clean Ru(0001) surface, C atom (bonded to H, N and C, and to Ru of the surface; one of 2 alike) of intact adsorbed pyridine, surface coverage 0.99 nm⁻²
functional: RPBE ΔSCF on r2SCAN+rVV10 geometries
remark: not checked against measurements
core-level C 1s binding-energy shift (relative to C bonded to H, N and C in gaseous pyridine, after adding the adsorbate-free surface's work function): -1.29 eV

aqueous half-reaction [RuF3(OH)(H2O)2] + H⁺ + e⁻ ⇌ [RuF3(H2O)3]
functional: r2SCAN-D4/SMD//B3LYP-D4 with no outer waters
remark: the same calculation in ωB97M-V/SMD missed its lab check; the method's mean absolute error on like measurements is 0.26 V
standard electrode potential vs SHE: 0.13 V

5-layer stack of WS2 in AbA BcB CaC AcA BaB stacking, sites labeled bottom to top, uppercase for anions and lowercase for cations
functional: optB86b-vdW
remark: not checked against measurements
E_VBM − E_vac (top side): -5.294 eV
E_CBM − E_vac (top side): -4.194 eV

H₂O₂ on the (111) surface of iridium
functional: detailed balance with unit sticking on rev-vdW-DF2
remark: this method missed its lab check on binding energies
desorption rate constant at 200 °C, log10(k/s⁻¹): 9.1
desorption rate constant at 300 °C, log10(k/s⁻¹): 10.2
desorption rate constant at 400 °C, log10(k/s⁻¹): 10.9

monoclinic ZrO2 (P21/c), As on O's site, charge +2, spin 1/2, on the O site with 3 Zr at a mean 2.09 Å, about C1 symmetry, nucleus: O with 1 As at 1.90 Å and 3 Zr at 2.21 to 2.24 Å, 1.9 Å from the atom with the most spin
functional: DFT-HSE06
remark: this charge is never the stable one
l = 1 component of the spin population in the atom's PAW sphere: 0.040 electrons

amorphous indium gallium zinc oxide with an atomic ratio of In:Ga:Zn = 1:3:2, O atom (bonded to 2 Ga and 1 Zn; 3.89 Å from the defect) at an O vacancy (charge 0; the missing O was bonded to 3 Ga; nearest metals Ga at 1.4 Å, Ga at 1.7 Å, Ga at 2.1 Å, Ga at 3.5 Å and Ga at 3.5 Å)
functional: LAK on r2SCAN geometries
remark: such values missed their lab check; a learned potential made the glass; the sign means little, as η is near 1
¹⁷O quadrupole coupling C_Q (eQV_zz/h): -4.61 MHz

amorphous Al2O3 with 7.2 OH per nm², reaction GaMe3 → GaMe2* + Me* (GaMe3 = trimethylgallium), 1.11 nm² cell
functional: ωB97M-V//r2SCAN+rVV10
remark: r2SCAN+rVV10 missed its lab check on barriers; one patch of a glass that a learned potential made; other bonds change too; the slab has a lower form
energy of the transition state with respect to the separated reactants: 0.36 eV

MgAl2O4 spinel (Fd-3m), In on Mg's site
functional: G₀W₀@r2SCAN + r2SCAN relaxation energies
remark: the host's gap may be too narrow; not converged with the cell's size; not checked against measurements
(+1/0) defect level above the top of the valence band: 6.75 eV
(0/-1) defect level above the top of the valence band: 7.47 eV

C5H5 adsorbed on W(110), surface cell area 1.78 nm²
functional: rev-vdW-DF2
remark: a forced packing, past saturation
φ (coverage 4.5 nm⁻²): 3.84 eV
mean net charge per adsorbate from Bader analysis, coverage 4.5 per nm²: -1.00 e

adlayer of NiCp on Ni/Si-terminated NiSi(111), surface cell area 1.54 nm²
functional: optB88-vdW//rev-vdW-DF2
remark: not checked against measurements
mean formation energy per adsorbate at 0.6 per nm², against Ni(s), CH₄(g) and H₂(g): 4.04 eV
mean formation energy per adsorbate at 1.3 per nm², against Ni(s), CH₄(g) and H₂(g): 4.06 eV
mean formation energy per adsorbate at 1.9 per nm², against Ni(s), CH₄(g) and H₂(g): 4.07 eV
mean formation energy per adsorbate at 2.6 per nm², against Ni(s), CH₄(g) and H₂(g): 4.08 eV
mean formation energy per adsorbate at 3.2 per nm², against Ni(s), CH₄(g) and H₂(g): 4.39 eV
mean formation energy per adsorbate at 3.9 per nm², against Ni(s), CH₄(g) and H₂(g): 4.62 eV

zincblende AsGa, complex of antisite As on the Ga sublattice and a H interstitial, charge +1, atom: As with 4 As at 2.48 to 3.05 Å, part of the defect
functional: HSE06 ΔSCF on r2SCAN geometries
remark: such values missed their lab check; one k-point can split like atoms by about 0.3 eV
As 3d binding energy shift with respect to the pristine bulk: 1.36 eV

amorphous Si3N4, one H2 molecule, at one cell's bottleneck, centred 1.76 Å from the nearest atom of the undisturbed glass, closest contact H to N 1.89 Å
functional: r2SCAN on r2SCAN+rVV10 geometries
remark: not checked against measurements; a learned potential made the glass; for the intact gas, which may also react with the glass; the gas reacts beyond the saddle
energy barrier for permeation from the gas phase to the highest saddle point on the most favourable path through the glass: 2.85 eV
ETS − E_min for diffusion (TS: highest point of the easiest path through the glass, min: lowest-energy site): 2.71 eV

clean (001) surface of C54-type TiSi₂, reaction Ru(dmpd)2 → C14H21Ru* + H* (by C-H scission; Ru(dmpd)2 = bis(2,4-dimethylpentadienyl)ruthenium), 1.57 nm² supercell
functional: RPBE//r2SCAN+rVV10
remark: r2SCAN+rVV10 missed its lab check on barriers; a higher saddle may lie on the way; other bonds change too; the slab has a lower form
energy of the transition state with respect to the separated reactants: 0.22 eV

gas-phase reaction C6H5NH2 + Si(CH3)(OSiH3)3 → CH4 + Si(OSiH3)3(NHC6H5), second reactant: a molecular model of a methyl; surface modeled: a low-k organosilicate
functional: ωB97X-D3(BJ)
molar activation entropy from infinitely separated reactants along the singlet reaction path at 1 bar and 298 K: -208.1 J/(mol K)
ΔZPE‡ (singlet, relative to separated reactants): -5.3 kJ/mol

c-In₂O₃, Ga substituting for In, 6-fold O-coordinated In site, mean distance 2.18 Å, total magnetic moment 1 μB for q = +1 and 0 μB for q = 0
functional: DFT-HSE06
remark: from an extrapolated curve; such values missed their lab check
Franck–Condon shift dFC in charge state +1, from the geometry of charge state 0: 0.84 eV
Huang–Rhys S of the final charge state +1 after a vertical transition at the geometry of charge state 0: 28

reaction Al(Me-amd)* → Al* + Me-amd* on Rh(111), Me-amd: N,N'-dimethylacetamidinate
functional: optB88-vdW//rev-vdW-DF2
remark: this method puts whole depositions too far uphill
ΔE of reaction with adsorbates at infinite separation: 0.58 eV

4H-CSi, complex of N substituting for C and a N interstitial, 4H polytype, charge 0, Cs symmetry, atom: one of the defect's two N, with 1 N and 2 Si as neighbours
functional: DFT-r2SCAN
maximum eigenvalue of the atom's 3×3 on-site Hessian block (all other atoms frozen): 45.0 eV/Å²
self-force constant along the middle principal axis with the rest of the lattice frozen: 43.2 eV/Å²
on-site IFC (softest axis, other atoms fixed): 4.39 eV/Å²

MoF₆/hydroxylated m-HfO₂(-111), OH density 2.3 nm⁻² terminal and 2.3 nm⁻² bridging, adsorbed without dissociation, 0.76/nm²
functional: r2SCAN+rVV10
remark: partly dissociated, with a bond stretched by over 18%
net charge of the adsorbed species by Bader partitioning: -0.65 e
adsorption-induced change in vacuum level, ΔE_vac: 0.50 eV

B-O₅Ta₂, Zn substituting for Ta
functional: r2SCAN with HSE06 band edges
minimum stable charge state: -3 e

a Si dangling bond (backed by two Si and one O) near the interface of Al2O3 on Si(001), 0.6 Å into the Si from interface 1, the upper (001) face of Si against Al2O3, total charge +1, reaction: Si-H + H on an anion → bare Si + H2
functional: DFT-HSE06
remark: one path at one site in one model; this method missed its lab check
energy of the reaction's starting structure, taking an isolated uncharged dangling bond plus free H₂ plus a hole at the silicon valence-band top as zero: -1.56 eV
E(TS) w.r.t. isolated neutral DB + gas-phase H₂ + hole at E_VBM(Si): -0.34 eV

N₂OSi₂ (Cmc2₁, #36), Ni interstitial
functional: DFT-HSE06
remark: a lower state may be missing; this method missed its lab check on levels
spectral width of the emission at T = 300 K (h⁺ capture, initial q = 0): 0.86 eV

non-crystalline CaMgSi₂O₆, reaction Mg-O + H2O → Mg-OH + H-O of one molecule with one Mg-O bond, at one 2.01 Å bond picked as typical, with the attacked Mg bonded to 6 O, and the leaving O to 1 Si, 2 Mg and 1 Ca at angles of 100°, 110° and 126° to the bond
functional: rev-vdW-DF2 on r2SCAN+rVV10 geometries
remark: barely checked against measurements; a learned potential made the glass; other bonds change too; probably about 0.2 eV too low, to judge by coupled cluster on molecules; the search is unsure in glasses with a metal; includes the molecule's move from another atom, where it may react more easily; the attacked bond doesn't fully break
activation energy relative to the molecule's lowest-energy state next to the bond: 1.13 eV

Al(CH₃)Cl* on Al/Co-terminated CoAl(110)
functional: rev-vdW-DF2
d_min(Al–Co), adsorbate Al to surface Co: 2.26 Å
shortest Al_ads–Al_surf distance: 3.03 Å
d_min(Cl–Co), adsorbate Cl to surface Co: 2.40 Å
d(Al–C) in the adsorbate: 1.96 Å
d(C–H) in the adsorbate: 1.10 Å
d(Al–Cl) in the adsorbate: 2.29 Å

zincblende GeSi (F-43m, #216), Li substituting for Si, growth conditions chosen to minimise the dopant's formation energy, chemical potentials of -0.6 eV (Li) and 0 eV (Si) referenced to the elements
functional: r2SCAN with HSE06 band edges
remark: an unsure finite-size correction; not checked against measurements
defect formation energy of the -3 charge state for EF at the valence band edge: 5.09 eV